Calculated properties

Q: What does vdW-DF give for the (001) surface of Mg4YPt2 (space group P42/mnm) (4.4 Å film)?
A: The work function is 2.97 eV.

Task: estimate the PBEsol result for the (110) surface of Y5NiAu4 (space group P4/mmm) (7.5 Å film).
Answer: work function 3.32 eV

Q: What does MS-B86bl give for a (1 0 0)-oriented surface of YPt3As (space group I4mm) (8.0-Å-thick slab)?
A: The work function is 3.84 eV.

Task: estimate the PBEsol result for a (1 1 0)-oriented surface of ScPdAg (space group I4mm) (9.7-Å-thick slab).
Answer: work function 3.95 eV

Task: estimate the HSE06 result for a (1 0 0)-oriented surface of Hf4ZrC2N3 (space group C2/m) (9.3-Å-thick slab).
Answer: work function 3.79 eV

Q: What does HSE12 give for a (10-10)-oriented surface of Hf2GaN (space group P63/mmc) (5.5-Å-thick slab)?
A: The work function is 4.21 eV.

Q: What does HSE03 give for the (100) surface of LaCuRhGe2 (space group I-4m2) (6.3 Å film)?
A: The work function is 3.67 eV.

Task: estimate the r²SCAN result for a (1 0 0)-oriented surface of Ti6O (space group Cmmm) (8.8-Å-thick slab).
Answer: work function 4.25 eV

Q: What does PBEsol give for a (1 0 0)-oriented surface of TaNbPd (space group P4/nmm) (6.5-Å-thick slab)?
A: The work function is 3.99 eV.

Task: estimate the HSE06 result for a (1 0 0)-oriented surface of Sc2ZrAl5 (space group I4/mmm) (6.1-Å-thick slab).
Answer: work function 3.89 eV

Q: What does optB88-vdW give for a film with its surfaces parallel to the (110) planes of TaNiAl2 (slab thickness of about 8 Å, indexed in the ordered cell, Al atoms nearest the surface replaced with Ge)?
A: The work function is 4.41 eV.

Task: estimate the r2SCAN+D3(BJ)-ATM result for a (1 1 0)-oriented surface of Rh2ZnGe (space group Fm-3m) (8.4-Å-thick slab).
Answer: work function 4.90 eV

Task: estimate the HSE06 result for a film with its surfaces parallel to the (001) planes of Zn3In (approx. thickness 8 Å, Al instead of the outermost In).
Answer: work function 4.09 eV

Q: What does WC give for a (1 0 0)-oriented surface of Hf2Mo3Si4 (space group P21/c) (12.5-Å-thick slab)?
A: The work function is 4.87 eV.

Task: estimate the HSE06 result for a (1 0 0)-oriented surface of CaMgPt2Al (space group I-4m2) (12.3-Å-thick slab).
Answer: work function 3.62 eV

Task: estimate the PBEsol result for the (010) surface of AgCu5 (space group Cmmm) (10.9 Å film).
Answer: work function 4.68 eV

Task: estimate the r²SCAN result for the (010) surface of VCoGe (space group Pnma) (7.3 Å film).
Answer: work function 4.77 eV

Task: estimate the PBEsol result for the (110) surface of Ta3VW4 (space group P4/mmm) (4.5 Å film).
Answer: work function 4.71 eV

Q: What does HSE06 give for a (1 1 0)-oriented surface of Nb4W3Mo4 (space group C2/m) (13.3-Å-thick slab)?
A: The work function is 4.29 eV.

Q: What does r²SCAN give for a (1 0 0)-oriented surface of Zr2VSi2 (space group P4/mbm) (6.6-Å-thick slab)?
A: The work function is 3.63 eV.

Q: What does TM give for the (010) surface of Fe2HfSi2 (space group Pbcm) (3.5 Å film) (remark: doubtful)?
A: The work function is 4.37 eV.

Q: What does r²SCAN give for a (1 0 0)-oriented surface of TaMo (space group P4/nmm) (8.0-Å-thick slab)?
A: The work function is 3.85 eV.

Q: What does r²SCAN give for the (010) surface of Pd3Ni2 (space group C2/c) (13.1 Å film)?
A: The work function is 4.53 eV.

Task: estimate the HSE06 result for a (1 1 0)-oriented surface of TaNbMoMn (space group P4mm) (6.6-Å-thick slab) (remark: doubtful: the cells may be in different spin or electronic states, so their differences needn't come from the stated change).
Answer: work function 4.68 eV

Task: estimate the PBEsol result for the (010) surface of PdCu5Zn6 (space group Cmmm) (5.7 Å film).
Answer: work function 4.51 eV

Q: What does r2SCAN+SOC give for a (1 0 1)-oriented surface of V4WRu (space group P4/mmm) (11.3-Å-thick slab)?
A: The work function is 3.87 eV.

Q: What does HISS+SOC give for a (11-20)-oriented surface of PtCu2Al2 (space group P3m1) (8.1-Å-thick slab)?
A: The work function is 4.73 eV.

Q: What does r2SCAN+SOC give for a (1 0 0)-oriented surface of ordered Ta3W0.5Mo0.5 (space group I4/mmm) (6.9-Å-thick slab)?
A: The work function is 4.82 eV.

Task: estimate the LDA result for a (0 0 1)-oriented surface of Ru4Ni3 (space group C2/m) (15.2-Å-thick slab).
Answer: work function 4.63 eV

Q: What does r²SCAN give for the (101) surface of Hf2Cu2Ga (space group P4/mbm) (13.2 Å film)?
A: The work function is 3.67 eV.

Q: What does HSE06 give for a (1 0 0)-oriented surface of AuCu2SiS4 (space group I-42m) (5.4-Å-thick slab)?
A: The work function is 6.52 eV.

Q: What does HSE06 give for a (1 1 0)-oriented surface of Co4Pt5Ni (space group P4/mmm) (5.7-Å-thick slab) (remark: doubtful: the cells may be in different spin or electronic states, so their differences needn't come from the stated change)?
A: The work function is 4.82 eV.